DFT results

formula & space group & measured & functional & remark & result \\
\hline
trigonal ordered W$_{0.5}$Mo$_{0.5}$SSe & P3m1 & - & PBE+D3(BJ) & - & cell volume per atom 18 Å³/atom \\
beta-tin elemental silicon & I4$_1$/amd & Si (Fd-3m): highest zone-centre phonon = 520 cm⁻¹ (Raman scattering) & PBE+D3 & without LO-TO splitting & highest optical phonon frequency at Γ 336 cm-1 \\